Computed values

When [Ge(H$_2$PO$_4$)(H$_2$O)$_3$]⁺(aq) (seesaw, singlet, ligand bound by 1 phosphoryl O, protonated at phosphoryl O ×2; ligand, in any protonation state: phosphate) is calculated with B3LYP-D4/C-PCM with no outer waters, the bond length r(O-H) at the H bearing the most positive charge is 0.975 Å, the zero point energy E$_{ZP}$ is 296.7 kJ mol⁻¹ and the CN of Ge is 4.
When a Janus WSSe homobilayer with atomic sequence Se-W-S-S-W-Se and stacking sequence AbA BcB from bottom to top (+4% equibiaxial strain, bottom-up stacking notation, uppercase anions) is calculated with r²SCAN+rVV10 (remark: not checked against measurements), the theoretical E$_{gap}$ is 0.4 eV.
When a surface Ti atom (bonded to 6 O; 1.5 Å below the adsorbate-free surface's top heavy atom) beside the adsorbed product of the step O-Ti(OMe)3* + H2O → O-Ti(OH)(OMe)2* + MeOH (earlier: Ti(OMe)4 monomer binds at O-H and loses OMe as MeOH) on anatase TiO$_2$(001) hydroxylated to 4.7 terminal OH groups/nm² (surface coverage 0.78 nm⁻²) is calculated with HSE06 ΔSCF on r²SCAN+rVV10 geometries (remark: its lab check passed, but had no case like this; the real surface's full reconstruction is left out; the product may have lower forms; less sure for a transition metal in a compound), the XPS chemical shift of Ti 2p3/2 from the substrate component is -0.01 eV.
We ran DFT (r2SCAN) on Ca on Ga's site next to Fe on Ga's site in wurtzite GaN (P63mc) (in its lowest form at each charge) (remark: not checked against measurements) and found that its relaxation volume at charge -1, Fermi level at the top of the valence band is 11.7 Å3, its trace of the relaxation volume tensor for q = -1, E$_F$ at the CBM is 6.0 Å3, its linear strain dependence of the formation energy under in-plane biaxial tension on (001), defect charge -1, Fermi level pinned at the valence band edge is -240 meV/%, its strain derivative of the defect formation energy for uniaxial stress along [100] (tensile strain positive), charge state -1, E$_F$ at the VBM, minimum over defect orientations is -83 meV/% and its upper limit over orientations of the formation energy vs. tensile strain slope, uniaxial stress along [100], charge -1, Fermi energy at the valence band edge is -77 meV/%.
When the reaction CH$_3$CH* → CH$_3$* + CH* on Mo/Si-terminated tetragonal MoSi$_2$(110) is calculated with harmonic transition-state theory on rev-vdW-DF2 (remark: this method missed its lab check on barriers), the log₁₀ of the forward rate constant k$_f$ (s⁻¹) at 200 °C is 3.7, the log₁₀ of the forward rate constant k$_f$ (s⁻¹) at 300 °C is 5.3, the log₁₀ of the forward rate constant k$_f$ (s⁻¹) at 400 °C is 6.5 and the log10(k$_{rev}$/s⁻¹) at 300 °C, per site at unit coverages is 1.2.
When a free-standing (0001) slab, 0.71 nm thick, of tungsten monocarbide (P-6m2) (thickness 5 atomic layers, two W-terminated surfaces, plus an ordered top-side Cl adlayer, areal density 6.8 at./nm²) is calculated with DFT (r2SCAN) (remark: this method missed its lab check on elements' work functions), the (Φ$_{top}$ + Φ$_{bottom}$)/2 is 4.24 eV.
When the aqueous cleavage of the Si-Si bond of SiH3-SiH3 (a cluster model of silicon) by HF2⁻ (6 further explicit waters, etchant at 1 mol/L, direct path with no adduct) is calculated with B3LYP-D4/C-PCM (remark: this method missed its lab check), the Gibbs free energy rise ΔG (25 °C, between the two barrier-defining points of ωB97M-V) is 112.6 kJ mol⁻¹.
We ran r²SCAN+rVV10 on a loss peak (mostly the O-H stretch of OH bonded to Si) in the infrared difference spectrum (after less before, reacting groups only, field normal to the surface, 20 cm-1 line width) of the step Mg-O-H* + HfCl4 → Mg-O-HfCl3* + HCl (earlier: MgCp2 binds at O-H and loses Cp as CpH, then H2O replaces the grafted group's Cp with OH, releasing CpH) on hydroxylated α-cristobalite SiO$_2$(101) (single silanols, 4.9 OH/nm²) (A$_{cell}$ = 1.6 nm²) (remark: such values missed their lab check in r2SCAN+rVV10; other bonds also changed, which the equation doesn't show; the product may have lower forms) and found that its harmonic normal-mode frequency is 3772 cm⁻¹.
When a C atom (bonded to 3 H and C; one of 2 alike) of intact adsorbed ZnEt2 on am-InGaZnO$_4$ with a surface OH concentration of 6.9 per nm² (surface coverage 0.43 nm⁻²) is calculated with r²SCAN on r²SCAN+rVV10 geometries (remark: one small patch, and a learned potential made the glass; the surface is metastable, as it has a lower form), the net Bader charge of the carbon atom in the ground state is 0.00 e, the net Bader charge of the core-ionized carbon atom, core-hole charge included is -1.12 e and the Bader electrons gained by the adsorbate upon core-hole creation (overestimates the charge transfer) is 0.10.
We ran HSE06 on r²SCAN geometries on an O atom (bonded to 2 In and 1 Ga; 3.89 Å from the defect) at an O vacancy holding one H (charge +1; as H on metal; the missing O was bonded to 1 In and 2 Ga; nearest metals Ga at 1.9 Å, Ga at 2.5 Å, In at 2.6 Å, In at 2.9 Å and Ga at 3.6 Å) in amorphous In-Ga mixed oxide with a molar In-to-Ga ratio of 2:1 (remark: such values missed their lab check; a learned potential made the glass) and found that its ¹⁷O quadrupolar coupling constant C_Q is 5.82 MHz.
We ran DD-PBE0 on HSE06 geometries on Ga-site Li paired with Ga-site Zr (Li$_{\mathrm{Ga}}$–Zr$_{\mathrm{Ga}}$) in monoclinic gallium sesquioxide (charge 0, spin 1/2, on the Ga site with 4 O at a mean 1.84 Å and the Ga site with 6 O at a mean 2.00 Å, about C1 symmetry, nucleus: Zr with 6 O at 1.92 to 2.29 Å, part of the defect, 4.48 Å from the atom with the most spin) and found that its ⁹¹Zr quadrupole coupling constant C$_Q$ is -52.1 MHz and its net unpaired spin inside the atomic Voronoi polyhedron is 0.000 electrons.
We ran LAK on r²SCAN geometries on a Ga atom (bonded to 4 O; 3.60 Å from the defect) at interstitial H (charge -1; as a hydroxyl; nearest metals Zn at 2.3 Å, Zn at 2.4 Å, In at 2.4 Å, Zn at 2.5 Å and Ga at 3.3 Å) in amorphous indium gallium zinc oxide with an atomic ratio of In:Ga:Zn = 2:1:2 (remark: such values missed their lab check; a learned potential made the glass; it may ionize in a larger cell; metals trap two of the electrons, and in HSE06 such forms are almost never as stable as charge +1; the sign means little, as η is near 1) and found that its C_Q (e²qQ/h) of ⁷¹Ga is -8.3 MHz.